First-principles data

We ran GFN1-xTB (tight binding) on SnSi3Ge4 (space group P-43m) and found that its calculated gap between the highest occupied and lowest unoccupied levels is 0.077 eV.
We ran optB88-vdW on Bi_Zr (site 2 of 2) in orthorhombic Zr3SiO8 (space group Cmmm) (sublattice concentration 1/6) and found that its substitution energy E_sub is 8.20 eV.